DFT results

* a-InGaZnO4 at a low density of 5.53 g/cm³, In atom (bonded to 4 O; to 5 O without the defect; 2.06 Å from the defect) at an O vacancy (charge 0; the missing O was bonded to 1 In, 1 Ga and 1 Zn; nearest metals Ga at 1.5 Å, Zn at 1.7 Å, In at 2.1 Å, Ga at 2.8 Å and Ga at 3.3 Å): HSE06 on r2SCAN geometries (remark: such values missed their lab check, which had only other elements; a learned potential made the glass) quadrupole coupling C_Q of ¹¹⁵In 174 MHz